{"formula": "wet-etch step in which aqueous F⁻ breaks the W-N bond of WO2(OH)-NHWO2OH (a surface cluster model of surface-oxidized tungsten nitride)", "case": "3 added explicit waters, c(etchant) = 1 mol/L, via initial addition of the new group to the metal", "xc": "r2SCAN-D4/SMD//B3LYP-D4", "remark": "this method missed its lab check; the metal has fewer neighbors than in many solids, so may react far more easily than its film; the metal may hold too few waters; ωB97M-V's barriers on metals are below measured ones; forms with a further bridge, which can be much lower, were left out", "maximum Gibbs energy rise from the reactants or any minimum to a later transition state at 25 °C [kJ/mol]": 21.4, "log10 k (Eyring, per bond, k in s⁻¹, 25 °C, 1 M etchant)": 9.0}
{"formula": "Si-N cleavage reaction in silicon nitride wet etching by aqueous H2F3⁻ (model cluster Si(OH)3-NHSi(OH)3)", "case": "3 additional explicit water molecules, 1 M etchant, associative pathway, not the lowest path found", "xc": "r2SCAN-D4/SMD//B3LYP-D4", "remark": "this method missed its lab check; ωB97M-V's Si-N barriers are far below those from measured etch rates", "maximum Gibbs energy rise from the reactants or any minimum to a later transition state at 25 °C [kJ/mol]": 48.1}
{"formula": "the aqueous cleavage of the Si-N bond of Si(NH2)3-NH2 (a cluster model of silicon nitride) by HF2⁻", "case": "2 further explicit waters, etchant at 1 mol/L, associative path", "xc": "LC-ωPBE-D3(BJ)/SMD//B3LYP-D4", "remark": "this method missed its lab check; ωB97M-V's Si-N barriers are far below those from measured etch rates", "maximum Gibbs energy rise from the reactants or any minimum to a later transition state at 25 °C [kJ/mol]": 43.2, "log10 k (Eyring, per bond, k in s⁻¹, 25 °C, 1 M etchant)": 5.2}
{"formula": "H2O2/NH3 oxidation of the Ge-H bond in the SiGe cluster model Ge(SiH3)3-H, in water", "case": "one-step oxidation mechanism, with 3 additional explicit waters, etchant as a preformed complex at 1 M", "xc": "LC-ωPBE-D3(BJ)/SMD//B3LYP-D4", "remark": "this method missed its lab check; B3LYP-D4 and ωB97M-V disagree, so the saddle may be misplaced; ωB97M-V's barriers for Ge and SiGe are far above those from measured etch rates", "maximum Gibbs energy rise from the reactants or any minimum to a later transition state at 25 °C [kJ/mol]": 171.8, "log₁₀(k_TST/s⁻¹) per bond (25 °C, [preassociated etchant] = 1 M)": -17.3}
{"formula": "cleavage of the Sn–O bond by H3PO4 in water for the Sn(OH)3-OSn(OH)3 cluster model of SnO2", "case": "3 added explicit waters, c(etchant) = 1 mol/L, via initial addition of the new group to the metal", "xc": "r2SCAN-D4/SMD//B3LYP-D4", "remark": "this method missed its lab check; the metal has fewer neighbors than in many solids, so may react far more easily than its film; the metal may hold too few waters; ωB97M-V's barriers on metals are below measured ones; forms with a further bridge, which can be much lower, were left out", "maximum Gibbs energy rise from the reactants or any minimum to a later transition state at 25 °C [kJ/mol]": 47.9, "log10 k (Eyring, per bond, k in s⁻¹, 25 °C, 1 M etchant)": 4.4}
{"formula": "the aqueous cleavage of the Si-O bond of Si(C(CH3)3)(OH)2-OSiH3 (a cluster model of a low-k film or a silane's monolayer) by HF with H3O⁺", "case": "3 further explicit waters, etchant at 1 mol/L, its parts already together, an alternative to the lowest path found, associative path", "xc": "r2SCAN-D4/SMD//B3LYP-D4", "remark": "this method missed its lab check", "maximum Gibbs energy rise from the reactants or any minimum to a later transition state at 25 °C [kJ/mol]": 74.4}
{"formula": "oxidation of SiH2(OH)-SiH3 (a cluster analogue of silicon) at its Si-Si linkage by H2O2 plus HF in aqueous media", "case": "3 additional explicit waters, 1 M preassociated etchant, alternative (not the lowest) path, multistep oxidation", "xc": "r2SCAN-D4/SMD//B3LYP-D4", "remark": "this method missed its lab check", "maximum Gibbs energy rise from the reactants or any minimum to a later transition state at 25 °C [kJ/mol]": 58.9}
{"formula": "oxidation by H2O2 in water of the Ge–Si bond in SiGe under native oxide (modeled as a Ge(OSiH3)2(SiH3)-SiH3 cluster)", "case": "multistep oxidation in 1 M etchant with 3 extra explicit solvent waters", "xc": "ωB97M-V/C-PCM//B3LYP-D4", "remark": "this method missed its lab check; ωB97M-V's barriers for Ge and SiGe are far above those from measured etch rates", "maximum Gibbs energy rise from the reactants or any minimum to a later transition state at 25 °C [kJ/mol]": 89.4, "log10 k (Eyring, per bond, k in s⁻¹, 25 °C, 1 M etchant)": -2.9}
{"formula": "solution-phase oxidation of the Si-Si linkage of SiF3-Si(SiH3)2GeH3 (a molecular cluster representing SiGe) by HO2⁻ in water", "case": "multistep oxidation in 1 M etchant with 3 extra explicit solvent waters", "xc": "ωB97M-V/C-PCM//B3LYP-D4", "remark": "this method missed its lab check", "maximum Gibbs energy rise from the reactants or any minimum to a later transition state at 25 °C [kJ/mol]": 37.7, "log10 k (Eyring, per bond, k in s⁻¹, 25 °C, 1 M etchant)": 6.2}
{"formula": "aqueous oxidation of the Si-As bond of SiH2(OH)-AsH2 (a cluster model of arsenic-doped silicon) by peracetic acid with HF", "case": "extra explicit H2O: 3, etchant: 1 M and preassociated, oxidation: multistep", "xc": "r2SCAN-D4/SMD//B3LYP-D4", "remark": "this method missed its lab check", "maximum Gibbs energy rise from the reactants or any minimum to a later transition state at 25 °C [kJ/mol]": 57.0, "log₁₀(k_TST/s⁻¹) per bond (25 °C, [preassociated etchant] = 1 M)": 2.8}
{"formula": "Si-N cleavage reaction in silicon nitride wet etching by aqueous H2F3⁻ (model cluster Si(NH2)F2-N(SiH3)2)", "case": "3 extra explicit H2O, [etchant] = 1 M, associative pathway", "xc": "LC-ωPBE-D3(BJ)/SMD//B3LYP-D4", "remark": "this method missed its lab check; ωB97M-V's Si-N barriers are far below those from measured etch rates", "maximum Gibbs energy rise from the reactants or any minimum to a later transition state at 25 °C [kJ/mol]": 41.1, "log10 k (Eyring, per bond, k in s⁻¹, 25 °C, 1 M etchant)": 5.6}
{"formula": "aqueous cleavage of the Si-C bond of Si(OH)2F-CH2SiH3 (a cluster model of SiC or SiCO) by water (helped by ethylenediamine)", "case": "3 additional explicit water molecules, 1 M etchant, associative pathway, not the lowest path found", "xc": "ωB97M-V/SMD//B3LYP-D4", "remark": "this method missed its lab check", "maximum Gibbs energy rise from the reactants or any minimum to a later transition state at 25 °C [kJ/mol]": 119.3}